Simulation summary

Ca2Ag4GaAl3 (P-4m2) by r2SCAN => optical absorption per unit volume of a small spherical particle in water between 400 and 700 nm 32 μm²/μm³, optical absorption per unit volume of a small spherical particle in water between 700 and 1350 nm 3.6 μm²/μm³
Y2Cu3Zn5 (P-4m2) by r2SCAN => optical absorption per unit volume of a small spherical particle in water between 400 and 700 nm 29 μm²/μm³, optical absorption per unit volume of a small spherical particle in water between 700 and 1350 nm 2.5 μm²/μm³
Ca2CuAg (P4/mmm) by r2SCAN => optical absorption per unit volume of a small spherical particle in water between 400 and 700 nm 42 μm²/μm³, optical absorption per unit volume of a small spherical particle in water between 700 and 1350 nm 8.2 μm²/μm³
Ta6O (C2/m) by r2SCAN => optical absorption per unit volume of a small spherical particle in water between 400 and 700 nm 13 μm²/μm³, optical absorption per unit volume of a small spherical particle in water between 700 and 1350 nm 4.2 μm²/μm³
Mg5Pd (P-62m) by r2SCAN => optical absorption per unit volume of a small spherical particle in water between 400 and 700 nm 12 μm²/μm³, optical absorption per unit volume of a small spherical particle in water between 700 and 1350 nm 4.3 μm²/μm³
ErNi2Al3 (P6/mmm) by r2SCAN => optical absorption per unit volume of a small spherical particle in water between 400 and 700 nm 20 μm²/μm³, optical absorption per unit volume of a small spherical particle in water between 700 and 1350 nm 6.4 μm²/μm³
CaRhAg (Imma) by r2SCAN => optical absorption per unit volume of a small spherical particle in water between 400 and 700 nm 20 μm²/μm³, optical absorption per unit volume of a small spherical particle in water between 700 and 1350 nm 4.8 μm²/μm³
Fe7Co (Pmmm) by r2SCAN => optical absorption per unit volume of a small spherical particle in water between 400 and 700 nm 15 μm²/μm³, optical absorption per unit volume of a small spherical particle in water between 700 and 1350 nm 6.1 μm²/μm³
LiRh2Zn3 (Cmmm) by r2SCAN => optical absorption per unit volume of a small spherical particle in water between 400 and 700 nm 23 μm²/μm³, optical absorption per unit volume of a small spherical particle in water between 700 and 1350 nm 6.0 μm²/μm³
HfNb2Ge (Cmcm) by r2SCAN => optical absorption per unit volume of a small spherical particle in water between 400 and 700 nm 13 μm²/μm³, optical absorption per unit volume of a small spherical particle in water between 700 and 1350 nm 4.1 μm²/μm³
Nb12Ge3As (Pmmm) by r2SCAN => optical absorption per unit volume of a small spherical particle in water between 400 and 700 nm 11 μm²/μm³, optical absorption per unit volume of a small spherical particle in water between 700 and 1350 nm 3.7 μm²/μm³
La2NiIn10 (I4/mmm) by r2SCAN => optical absorption per unit volume of a small spherical particle in water between 400 and 700 nm 11 μm²/μm³, optical absorption per unit volume of a small spherical particle in water between 700 and 1350 nm 3.7 μm²/μm³
ZrNiAl4 (Cmcm) by r2SCAN => optical absorption per unit volume of a small spherical particle in water between 400 and 700 nm 11 μm²/μm³, optical absorption per unit volume of a small spherical particle in water between 700 and 1350 nm 4.3 μm²/μm³
LiTbGe (P-62m) by r2SCAN => optical absorption per unit volume of a small spherical particle in water between 400 and 700 nm 12 μm²/μm³, optical absorption per unit volume of a small spherical particle in water between 700 and 1350 nm 3.2 μm²/μm³
Ba2PdZn7 (P-4m2) by r2SCAN => optical absorption per unit volume of a small spherical particle in water between 400 and 700 nm 24 μm²/μm³, optical absorption per unit volume of a small spherical particle in water between 700 and 1350 nm 4.1 μm²/μm³
Zr2Ag (C2/m) by r2SCAN => optical absorption per unit volume of a small spherical particle in water between 400 and 700 nm 14 μm²/μm³, optical absorption per unit volume of a small spherical particle in water between 700 and 1350 nm 4.5 μm²/μm³
ZrNi3Ga2 (P63/mmc) by r2SCAN => optical absorption per unit volume of a small spherical particle in water between 400 and 700 nm 15 μm²/μm³, optical absorption per unit volume of a small spherical particle in water between 700 and 1350 nm 6.8 μm²/μm³
CaCu9Ag2 (R-3m) by r2SCAN => optical absorption per unit volume of a small spherical particle in water between 400 and 700 nm 22 μm²/μm³, optical absorption per unit volume of a small spherical particle in water between 700 and 1350 nm 3.1 μm²/μm³
TiWB (Cmcm) by r2SCAN => optical absorption per unit volume of a small spherical particle in water between 400 and 700 nm 11 μm²/μm³, optical absorption per unit volume of a small spherical particle in water between 700 and 1350 nm 5.0 μm²/μm³
MgPt2Al2 (Pmmn) by r2SCAN => optical absorption per unit volume of a small spherical particle in water between 400 and 700 nm 30 μm²/μm³, optical absorption per unit volume of a small spherical particle in water between 700 and 1350 nm 3.5 μm²/μm³
HfRuPtGa (I-4m2) by r2SCAN => optical absorption per unit volume of a small spherical particle in water between 400 and 700 nm 11 μm²/μm³, optical absorption per unit volume of a small spherical particle in water between 700 and 1350 nm 3.3 μm²/μm³
ScCoNiZn (F-43m) by r2SCAN => optical absorption per unit volume of a small spherical particle in water between 400 and 700 nm 19 μm²/μm³, optical absorption per unit volume of a small spherical particle in water between 700 and 1350 nm 4.9 μm²/μm³
Nb5Ru10AlB4 (P4/m) by r2SCAN => optical absorption per unit volume of a small spherical particle in water between 400 and 700 nm 6.5 μm²/μm³, optical absorption per unit volume of a small spherical particle in water between 700 and 1350 nm 2.1 μm²/μm³
BaMgRuIn2 (P4/mmm) by r2SCAN => optical absorption per unit volume of a small spherical particle in water between 400 and 700 nm 13 μm²/μm³, optical absorption per unit volume of a small spherical particle in water between 700 and 1350 nm 3.6 μm²/μm³